{"formula": "bare GaSb(110)", "case": "recoil ejection of Sb from the surface, kick along the outward normal to the Sb atom, which has 3 Sb-Ga bonds to the surface and is outermost, 1.58 nm² cell at 0 K", "xc": "r²SCAN molecular dynamics", "remark": "not checked against measurements; from the kinematics of one elastic head-on hit from behind, so not a sputtering threshold", "minimum He ion energy to give the threshold recoil [eV]": 62.6, "minimum Ne ion energy to give the threshold recoil [eV]": 15.8, "minimum Ar ion energy to give the threshold recoil [eV]": 10.4, "minimum Kr ion energy to give the threshold recoil [eV]": 7.98, "minimum Xe ion energy to give the threshold recoil [eV]": 7.72, "minimum electron energy to give the threshold recoil [keV]": 325}
{"formula": "bare 4H-SiC(11-20)", "case": "recoil ejection of Si from the surface, Si atom 0.23 Å below the topmost atom, with 3 Si-C bonds to the surface, recoil along the outward surface normal, 1.07 nm² cell, 0 K", "xc": "r²SCAN molecular dynamics", "remark": "not checked against measurements; from the kinematics of one elastic head-on hit from behind, so not a sputtering threshold", "minimum He ion energy to give the threshold recoil [eV]": 30.6, "minimum Ne ion energy to give the threshold recoil [eV]": 13.7, "minimum Ar ion energy to give the threshold recoil [eV]": 13.8, "minimum Kr ion energy to give the threshold recoil [eV]": 17.8, "minimum Xe ion energy to give the threshold recoil [eV]": 23.0, "minimum electron energy to give the threshold recoil [keV]": 149}
{"formula": "α-phase Al2O3(1-102), bare", "case": "recoil ejection of O from the surface, O atom 0.92 Å below the topmost atom, with 4 O-Al bonds to the surface, recoil along the outward surface normal, 1.22 nm² cell, 0 K", "xc": "r²SCAN molecular dynamics", "remark": "not checked against measurements; from the kinematics of one elastic head-on hit from behind, so not a sputtering threshold", "minimum He ion energy to give the threshold recoil [eV]": 20.8, "minimum Ne ion energy to give the threshold recoil [eV]": 13.5, "minimum Ar ion energy to give the threshold recoil [eV]": 16.3, "minimum Kr ion energy to give the threshold recoil [eV]": 24.7, "minimum Xe ion energy to give the threshold recoil [eV]": 34.4, "minimum electron energy to give the threshold recoil [keV]": 89.2}